Computed values

gas-phase reaction CoCp(CO) + HOSiH2OSiH2OH → CoH(OSiH2OSiH2OH)Cp(CO), second reactant: a molecular model of a pair of neighbouring silanols; surface modeled: silica / transition-state theory with Eckart tunneling on PW6B95-D3(BJ)//ωB97X-D3(BJ) (remark: not checked against measurements; a proton relay through the neighboring OH wasn't searched, and can be far lower; needs a change of spin, so may be far slower) / log10 of the singlet-channel high-pressure limiting rate coefficient in cm³ molecule⁻¹ s⁻¹ at 100 °C: -29.1 / log10 of the singlet-channel high-pressure limiting rate coefficient in cm³ molecule⁻¹ s⁻¹ at 200 °C: -26.7 / log10 of the singlet-channel high-pressure limiting rate coefficient in cm³ molecule⁻¹ s⁻¹ at 300 °C: -25.0 / log10 of the singlet-channel high-pressure limiting rate coefficient in cm³ molecule⁻¹ s⁻¹ at 400 °C: -23.8
gas-phase insertion MoH2Cp2 + SiH2 → MoH(SiH3)Cp2 / transition-state theory with Eckart tunneling on PBE0-D3(BJ)//ωB97X-D3(BJ) (remark: the same calculation in ωB97M-V missed its lab check on rates; in ωB97M-V at 300 °C it's limited by collisions, so only an upper bound; overstated, as the saddle lies below the reactants; may be far slower at low pressure) / log10 of the high-pressure-limit rate constant (cm³ molecule⁻¹ s⁻¹) at 100 °C: -9.4 / log10 of the high-pressure-limit rate constant (cm³ molecule⁻¹ s⁻¹) at 200 °C: -9.3 / log10 of the high-pressure-limit rate constant (cm³ molecule⁻¹ s⁻¹) at 300 °C: -9.3 / log10 of the high-pressure-limit rate constant (cm³ molecule⁻¹ s⁻¹) at 400 °C: -9.2
bimolecular gas-phase exchange GaF₃ + SiH₂Cl₂ → GaHF₂ + SiHCl₂F / transition-state theory with Eckart tunneling on PBE0-D3(BJ)//ωB97X-D3(BJ) (remark: not checked against measurements) / log10 of the high-pressure-limit rate constant (cm³ molecule⁻¹ s⁻¹) at 100 °C: -15.1 / log10 of the high-pressure-limit rate constant (cm³ molecule⁻¹ s⁻¹) at 200 °C: -14.9 / log10 of the high-pressure-limit rate constant (cm³ molecule⁻¹ s⁻¹) at 300 °C: -14.8 / log10 of the high-pressure-limit rate constant (cm³ molecule⁻¹ s⁻¹) at 400 °C: -14.7
gas-phase formation of Ti(SiHCl₂)Br₃ and HBr from TiBr₄ and SiH₂Cl₂ by silylation / transition-state theory with Eckart tunneling on ωB97M-V//ωB97X-D3(BJ) (remark: not checked against measurements) / log10 of the high-pressure-limit rate constant (cm³ molecule⁻¹ s⁻¹) at 100 °C: -41.1 / log10 of the high-pressure-limit rate constant (cm³ molecule⁻¹ s⁻¹) at 200 °C: -35.3 / log10 of the high-pressure-limit rate constant (cm³ molecule⁻¹ s⁻¹) at 300 °C: -31.6 / log10 of the high-pressure-limit rate constant (cm³ molecule⁻¹ s⁻¹) at 400 °C: -28.9
the gas-phase protolysis TiCl4 + H2O2 → Ti(OOH)Cl3 + HCl / transition-state theory with Eckart tunneling on r²SCAN-D4//ωB97X-D3(BJ) (remark: the same calculation in ωB97M-V missed its lab check on rates) / log10 of the high-pressure-limit rate constant (cm³ molecule⁻¹ s⁻¹) at 100 °C: -15.4 / log10 of the high-pressure-limit rate constant (cm³ molecule⁻¹ s⁻¹) at 200 °C: -15.1 / log10 of the high-pressure-limit rate constant (cm³ molecule⁻¹ s⁻¹) at 300 °C: -14.9 / log10 of the high-pressure-limit rate constant (cm³ molecule⁻¹ s⁻¹) at 400 °C: -14.7
gas-phase reaction MoCl5 + SiH3NHSiH3 → Mo(N(SiH3)2)Cl4 + HCl, second reactant: a molecular model of an imide bridge; surface modeled: silicon nitride / transition-state theory with Eckart tunneling on PW6B95-D3(BJ)//ωB97X-D3(BJ) (ωB97X-V for some structures) (remark: not checked against measurements) / log10 of the high-pressure-limit rate constant (cm³ molecule⁻¹ s⁻¹) at 100 °C: -20.4 / log10 of the high-pressure-limit rate constant (cm³ molecule⁻¹ s⁻¹) at 200 °C: -19.5 / log10 of the high-pressure-limit rate constant (cm³ molecule⁻¹ s⁻¹) at 300 °C: -18.8 / log10 of the high-pressure-limit rate constant (cm³ molecule⁻¹ s⁻¹) at 400 °C: -18.3
gas-phase abstraction Ni(EtCp)2 + OH → Ni(cyclo[C(CHCH3)CHCHCHCH])(EtCp) + H2O / transition-state theory with Eckart tunneling on r²SCAN-D4//ωB97X-D3(BJ) (remark: not checked against measurements; overstated, as the saddle lies below the reactants) / log10 of the high-pressure-limit rate constant (cm³ molecule⁻¹ s⁻¹) at 100 °C: -9.3 / log10 of the high-pressure-limit rate constant (cm³ molecule⁻¹ s⁻¹) at 200 °C: -9.2 / log10 of the high-pressure-limit rate constant (cm³ molecule⁻¹ s⁻¹) at 300 °C: -9.2 / log10 of the high-pressure-limit rate constant (cm³ molecule⁻¹ s⁻¹) at 400 °C: -9.2
insertion channel of the gas-phase SiH₂ + RhCl₃ reaction leading to Rh(SiH₂Cl)Cl₂ / transition-state theory with Eckart tunneling on ωB97M-V//ωB97X-D3(BJ) (remark: this method missed its lab check on rates; in ωB97M-V at 300 °C it's limited by collisions, so only an upper bound; a ground state's spin is unsure; needs a change of spin, so may be far slower; overstated, as the saddle lies below the reactants; may be far slower at low pressure) / log10 of the singlet-channel high-pressure limiting rate coefficient in cm³ molecule⁻¹ s⁻¹ at 100 °C: -9.4 / log10 of the singlet-channel high-pressure limiting rate coefficient in cm³ molecule⁻¹ s⁻¹ at 200 °C: -9.3 / log10 of the singlet-channel high-pressure limiting rate coefficient in cm³ molecule⁻¹ s⁻¹ at 300 °C: -9.3 / log10 of the singlet-channel high-pressure limiting rate coefficient in cm³ molecule⁻¹ s⁻¹ at 400 °C: -9.2
HfCl₄ + CH₃ → HfCl₃ + CH₃Cl (abstraction, gas phase) / transition-state theory with Eckart tunneling on r²SCAN-D4//ωB97X-D3(BJ) (remark: not checked against measurements; strong spin-orbit coupling is left out) / log10 of the high-pressure-limit rate constant (cm³ molecule⁻¹ s⁻¹) at 100 °C: -31.3 / log10 of the high-pressure-limit rate constant (cm³ molecule⁻¹ s⁻¹) at 200 °C: -26.5 / log10 of the high-pressure-limit rate constant (cm³ molecule⁻¹ s⁻¹) at 300 °C: -23.5 / log10 of the high-pressure-limit rate constant (cm³ molecule⁻¹ s⁻¹) at 400 °C: -21.4
H + BBr₃ → HBr + BBr₂ (abstraction, gas phase) / transition-state theory with Eckart tunneling on PW6B95-D3(BJ)//ωB97X-D3(BJ) / log10 of the high-pressure-limit rate constant (cm³ molecule⁻¹ s⁻¹) at 100 °C: -18.9 / log10 of the high-pressure-limit rate constant (cm³ molecule⁻¹ s⁻¹) at 200 °C: -17.0 / log10 of the high-pressure-limit rate constant (cm³ molecule⁻¹ s⁻¹) at 300 °C: -15.8 / log10 of the high-pressure-limit rate constant (cm³ molecule⁻¹ s⁻¹) at 400 °C: -14.9
the gas-phase protolysis MoO2Br2 + HCOOH → MoO2(HCOO)Br + HBr / transition-state theory with Eckart tunneling on CCSD(T)//ωB97X-D3(BJ) (remark: the same calculation in ωB97M-V missed its lab check on rates; its basis overbinds saddles with such heavy atoms, so the barrier is probably too low) / log10 of the high-pressure-limit rate constant (cm³ molecule⁻¹ s⁻¹) at 100 °C: -20.3 / log10 of the high-pressure-limit rate constant (cm³ molecule⁻¹ s⁻¹) at 200 °C: -19.1 / log10 of the high-pressure-limit rate constant (cm³ molecule⁻¹ s⁻¹) at 300 °C: -18.3 / log10 of the high-pressure-limit rate constant (cm³ molecule⁻¹ s⁻¹) at 400 °C: -17.7
gas-phase reaction MoOCl4 + Si(OOH)(OSiH3)3 → MoO(OOSi(OSiH3)3)Cl3 + HCl, second reactant: a molecular model of a hydroperoxide; surface modeled: silica / transition-state theory with Eckart tunneling on r²SCAN-D4//ωB97X-D3(BJ) (remark: not checked against measurements) / log10 of the high-pressure-limit rate constant (cm³ molecule⁻¹ s⁻¹) at 100 °C: -16.6 / log10 of the high-pressure-limit rate constant (cm³ molecule⁻¹ s⁻¹) at 200 °C: -16.7 / log10 of the high-pressure-limit rate constant (cm³ molecule⁻¹ s⁻¹) at 300 °C: -16.6 / log10 of the high-pressure-limit rate constant (cm³ molecule⁻¹ s⁻¹) at 400 °C: -16.6
bimolecular gas-phase exchange ZnCl₂ + Si₂H₆ → ZnHCl + SiH₃SiH₂Cl / transition-state theory with Eckart tunneling on PW6B95-D3(BJ)//ωB97X-D3(BJ) (remark: not checked against measurements) / log10 of the high-pressure-limit rate constant (cm³ molecule⁻¹ s⁻¹) at 100 °C: -25.2 / log10 of the high-pressure-limit rate constant (cm³ molecule⁻¹ s⁻¹) at 200 °C: -22.7 / log10 of the high-pressure-limit rate constant (cm³ molecule⁻¹ s⁻¹) at 300 °C: -21.0 / log10 of the high-pressure-limit rate constant (cm³ molecule⁻¹ s⁻¹) at 400 °C: -19.8
bimolecular gas-phase exchange RhCl(CO)₂ + SiH(CH₃)₃ → RhH(CO)₂ + SiCl(CH₃)₃ / transition-state theory with Eckart tunneling on PBE0-D3(BJ)//ωB97X-D3(BJ) (remark: not checked against measurements; overstated, as the saddle lies below the reactants) / log10 of the high-pressure-limit rate constant (cm³ molecule⁻¹ s⁻¹) at 100 °C: -9.5 / log10 of the high-pressure-limit rate constant (cm³ molecule⁻¹ s⁻¹) at 200 °C: -9.9 / log10 of the high-pressure-limit rate constant (cm³ molecule⁻¹ s⁻¹) at 300 °C: -10.7 / log10 of the high-pressure-limit rate constant (cm³ molecule⁻¹ s⁻¹) at 400 °C: -11.4
oxidative addition reaction Ir(acac)(CO)₂ + CH₃OH → IrH(CH₃O)(acac)(CO)₂ in the gas phase, acac: acetylacetonate / transition-state theory with Eckart tunneling on r²SCAN-D4//ωB97X-D3(BJ) (remark: the same calculation in ωB97M-V missed its lab check on rates; may be far slower at low pressure) / log10 of the high-pressure-limit rate constant (cm³ molecule⁻¹ s⁻¹) at 100 °C: -33.8 / log10 of the high-pressure-limit rate constant (cm³ molecule⁻¹ s⁻¹) at 200 °C: -29.8 / log10 of the high-pressure-limit rate constant (cm³ molecule⁻¹ s⁻¹) at 300 °C: -27.1 / log10 of the high-pressure-limit rate constant (cm³ molecule⁻¹ s⁻¹) at 400 °C: -25.1
gas-phase reaction SiH₂Cl₂ + H₂O₂ → SiH₂ClOOH + HCl / transition-state theory with Eckart tunneling on CCSD(T)//ωB97X-D3(BJ) (remark: the same calculation in ωB97M-V missed its lab check on rates; part of the path wasn't followed, so the barrier may be higher) / log10 of the high-pressure-limit rate constant (cm³ molecule⁻¹ s⁻¹) at 100 °C: -24.8 / log10 of the high-pressure-limit rate constant (cm³ molecule⁻¹ s⁻¹) at 200 °C: -22.5 / log10 of the high-pressure-limit rate constant (cm³ molecule⁻¹ s⁻¹) at 300 °C: -21.0 / log10 of the high-pressure-limit rate constant (cm³ molecule⁻¹ s⁻¹) at 400 °C: -19.9
oxidative addition reaction Pt(CH₂CHCH₂)₂ + NH₃ → PtH(CH₂CHCH₂)₂(NH₂) in the gas phase / transition-state theory with Eckart tunneling on ωB97M-V//ωB97X-D3(BJ) (remark: this method missed its lab check on rates; may be far slower at low pressure) / log10 of the high-pressure-limit rate constant (cm³ molecule⁻¹ s⁻¹) at 100 °C: -38.3 / log10 of the high-pressure-limit rate constant (cm³ molecule⁻¹ s⁻¹) at 200 °C: -32.9 / log10 of the high-pressure-limit rate constant (cm³ molecule⁻¹ s⁻¹) at 300 °C: -29.3 / log10 of the high-pressure-limit rate constant (cm³ molecule⁻¹ s⁻¹) at 400 °C: -26.7
the gas-phase ligand exchange Co(CH2CHCH2)(CO)3 + AlH3 → CoH(CO)3 + AlH2(CH2CHCH2) / transition-state theory with Eckart tunneling on r²SCAN-D4//ωB97X-D3(BJ) (remark: not checked against measurements) / log10 of the high-pressure-limit rate constant (cm³ molecule⁻¹ s⁻¹) at 100 °C: -22.7 / log10 of the high-pressure-limit rate constant (cm³ molecule⁻¹ s⁻¹) at 200 °C: -20.6 / log10 of the high-pressure-limit rate constant (cm³ molecule⁻¹ s⁻¹) at 300 °C: -19.3 / log10 of the high-pressure-limit rate constant (cm³ molecule⁻¹ s⁻¹) at 400 °C: -18.3
the gas-phase abstraction MoO2F2 + SiH3 → MoO2F + SiH3F / transition-state theory with Eckart tunneling on PBE0-D3(BJ)//ωB97X-D3(BJ) (remark: not checked against measurements; a far lower saddle may exist; overstated, as the saddle lies below the reactants) / log10 of the high-pressure-limit rate constant (cm³ molecule⁻¹ s⁻¹) at 100 °C: -12.5 / log10 of the high-pressure-limit rate constant (cm³ molecule⁻¹ s⁻¹) at 200 °C: -12.7 / log10 of the high-pressure-limit rate constant (cm³ molecule⁻¹ s⁻¹) at 300 °C: -12.8 / log10 of the high-pressure-limit rate constant (cm³ molecule⁻¹ s⁻¹) at 400 °C: -12.9
gas-phase formation of MoO₂(SiCl₃)F and HF from MoO₂F₂ and SiHCl₃ by silylation / transition-state theory with Eckart tunneling on PBE0-D3(BJ)//ωB97X-D3(BJ) (remark: not checked against measurements) / log10 of the high-pressure-limit rate constant (cm³ molecule⁻¹ s⁻¹) at 100 °C: -37.7 / log10 of the high-pressure-limit rate constant (cm³ molecule⁻¹ s⁻¹) at 200 °C: -32.9 / log10 of the high-pressure-limit rate constant (cm³ molecule⁻¹ s⁻¹) at 300 °C: -29.6 / log10 of the high-pressure-limit rate constant (cm³ molecule⁻¹ s⁻¹) at 400 °C: -27.4
gas-phase ligand exchange WOCl4 + Al(N(CH3)2)3 → WO(N(CH3)2)Cl3 + Al(N(CH3)2)2Cl / transition-state theory with Eckart tunneling on r²SCAN-D4//ωB97X-D3(BJ) (remark: not checked against measurements; in ωB97M-V at 300 °C it's limited by collisions, so only an upper bound; overstated, as the saddle lies below the reactants) / log10 of the high-pressure-limit rate constant (cm³ molecule⁻¹ s⁻¹) at 100 °C: -9.7 / log10 of the high-pressure-limit rate constant (cm³ molecule⁻¹ s⁻¹) at 200 °C: -9.6 / log10 of the high-pressure-limit rate constant (cm³ molecule⁻¹ s⁻¹) at 300 °C: -9.6 / log10 of the high-pressure-limit rate constant (cm³ molecule⁻¹ s⁻¹) at 400 °C: -9.6
the gas-phase ligand exchange MoOF4 + Si2H6 → MoH(O)F3 + SiH3SiH2F / transition-state theory with Eckart tunneling on CCSD(T)//ωB97X-D3(BJ) (ωB97X-V for some structures) (remark: not checked against measurements; its basis overbinds saddles with such heavy atoms, so the barrier is probably too low) / log10 of the high-pressure-limit rate constant (cm³ molecule⁻¹ s⁻¹) at 100 °C: -24.6 / log10 of the high-pressure-limit rate constant (cm³ molecule⁻¹ s⁻¹) at 200 °C: -22.4 / log10 of the high-pressure-limit rate constant (cm³ molecule⁻¹ s⁻¹) at 300 °C: -20.9 / log10 of the high-pressure-limit rate constant (cm³ molecule⁻¹ s⁻¹) at 400 °C: -19.8
the gas-phase protolysis TiF4 + H2O2 → Ti(OOH)F3 + HF / transition-state theory with Eckart tunneling on r²SCAN-D4//ωB97X-D3(BJ) (remark: the same calculation in ωB97M-V missed its lab check on rates) / log10 of the high-pressure-limit rate constant (cm³ molecule⁻¹ s⁻¹) at 100 °C: -15.5 / log10 of the high-pressure-limit rate constant (cm³ molecule⁻¹ s⁻¹) at 200 °C: -15.2 / log10 of the high-pressure-limit rate constant (cm³ molecule⁻¹ s⁻¹) at 300 °C: -14.9 / log10 of the high-pressure-limit rate constant (cm³ molecule⁻¹ s⁻¹) at 400 °C: -14.8
gas-phase ligand exchange WH2Cp2 + Al(CH3)3 → WH(CH3)Cp2 + AlH(CH3)2 / transition-state theory with Eckart tunneling on ωB97M-V//ωB97X-D3(BJ) (remark: not checked against measurements) / log10 of the high-pressure-limit rate constant (cm³ molecule⁻¹ s⁻¹) at 100 °C: -37.4 / log10 of the high-pressure-limit rate constant (cm³ molecule⁻¹ s⁻¹) at 200 °C: -32.8 / log10 of the high-pressure-limit rate constant (cm³ molecule⁻¹ s⁻¹) at 300 °C: -29.7 / log10 of the high-pressure-limit rate constant (cm³ molecule⁻¹ s⁻¹) at 400 °C: -27.6